DFT results

crystal  symmetry  system  method  result
ZnB2CrO6  R-3, #148  -  HSEsol  largest atomic spin magnetic moment 1.857 μB
CrSCl  P3m1  sheet, 1 layer  r²SCAN+rVV10  largest atomic spin magnetic moment 2.918 μB; element-resolved orbital moment for the most magnetic element -0.013 μB
GdZnAsO  P4/nmm, #129  (100) facet, d_slab = 3.9 Å  r²SCAN  largest atomic spin magnetic moment 6.880 μB
MnSnF6  P-1, #2  -  PBEsol  largest atomic spin magnetic moment 4.287 μB